Calculated properties

zinc-blende Si$_{0.5}$Ge$_{0.5}$, substitutional S on the Si site, T$_d$-symmetric defect with charge q = +2 in the ordered alloy by HSE06 at r2SCAN's lattice => average distance between the defect S and its 4 neighbouring Ge atoms in a supercell of 64 lattice sites sampled at a single k-point 2.510 Å